Simulation summary

SrCa4O5 (space group C2/m), at 600 K / r²SCAN / median MFP of heat-carrying phonons: 14 nm / median group velocity v$_g$ of the heat carriers: 3.9 km/s / median τ$_{ph}$ (heat carriers): 3.3 ps
BaGaAlS$_4$ (space group P4/nbm), conduction-band electrons / r²SCAN with spin–orbit coupling / Seebeck coefficient S at T = 900 K and doping concentration 1e+18 cm⁻³: -531 μV/K / Seebeck coefficient S at T = 900 K and doping concentration 1e+19 cm⁻³: -335 μV/K / Seebeck coefficient S at T = 900 K and doping concentration 1e+20 cm⁻³: -160 μV/K
LiCrBr$_4$ (space group P2/m), T/K = 300 / r²SCAN+U+rVV10 / phononic part of the thermal conductivity: 2.8 W/(m K) / phonon thermal conductivity of the isotopically pure crystal: 2.8 W/(m K) / lattice thermal conductivity at a grain size of 100 nm: 2.2 W/(m K) / lattice thermal diffusivity: 1.7 mm²/s / constant-volume heat capacity: 1.60 MJ/(m³ K) / heat-capacity-weighted mean anharmonic linewidth relative to frequency (%): 4.5
GaNb3O9 (space group Pmc21), electrons / HSE06 with spin–orbit coupling / Seebeck coefficient S at T = 600 K and doping concentration 1e+18 cm⁻³: -704 μV/K / Seebeck coefficient S at T = 600 K and doping concentration 1e+19 cm⁻³: -506 μV/K / Seebeck coefficient S at T = 600 K and doping concentration 1e+20 cm⁻³: -310 μV/K / Seebeck coefficient S at T = 600 K and doping concentration 1e+21 cm⁻³: -129 μV/K
F<sub>6</sub>NiSi (space group R-3, no. 148) / r²SCAN+U / root-mean-square displacement of nickel along the c axis at 298 K: 0.074 Å / rms vibrational amplitude of nickel in a direction perpendicular to c at 298 K: 0.076 Å / root-mean-square displacement of silicon along the c axis at 298 K: 0.068 Å / rms vibrational amplitude of silicon in a direction perpendicular to c at 298 K: 0.072 Å / root-mean-square displacement of fluorine along the c axis at 298 K: 0.097 Å / rms vibrational amplitude of fluorine in a direction perpendicular to c at 298 K: 0.096 Å
SnGe$_2$O$_6$ (space group C2/c), holes / HSE06 with spin–orbit coupling / peak relaxation-time-normalized power factor at 300 K: 10 ×10¹⁰ W/(m K² s) / peak relaxation-time-normalized power factor at 600 K: 16 ×10¹⁰ W/(m K² s) / peak relaxation-time-normalized power factor at 900 K: 17 ×10¹⁰ W/(m K² s)
Ba2CuAu (space group Pmc21) / PBEsol with spin–orbit coupling / phonon cutoff energy: 16 meV
SrTiGeO$_5$ (space group P2$_1$/c), T/K = 300 / r²SCAN / frequency at 50% cumulative lattice thermal conductivity for 100 nm grains: 92 cm^-1 / frequency at 90% cumulative lattice thermal conductivity for 100 nm grains: 349 cm^-1
6H-Ba$_3$FeRu$_2$O$_9$, T/K = 600 / r²SCAN+U / frequency at 50% cumulative lattice thermal conductivity for 100 nm grains: 64 cm^-1 / frequency at 90% cumulative lattice thermal conductivity for 100 nm grains: 214 cm^-1
α-SrCN$_2$ (space group Pnma) / r²SCAN / energy above hull (E$_{hull}$): 0.0 meV atom⁻¹ / atomisation energy per atom: 5.73 eV/atom / density: 3.18 g cm⁻³
Ba$_3$BN$_3$ (space group P4/mmm), conduction-band electrons / HSE06 with spin–orbit coupling / peak relaxation-time-normalized power factor at 300 K: 7.2 ×10¹⁰ W/(m K² s) / peak relaxation-time-normalized power factor at 600 K: 24 ×10¹⁰ W/(m K² s) / peak relaxation-time-normalized power factor at 900 K: 48 ×10¹⁰ W/(m K² s)
La$_5$V$_2$O$_{12}$ (space group C2) / r²SCAN+U / relative change in cell parameter a (%) for a relative volume change of 1%: 0.18 / Δb/b (%) per 1% ΔV/V: 0.46 / percent change in lattice parameter c per 1% change in volume: 0.38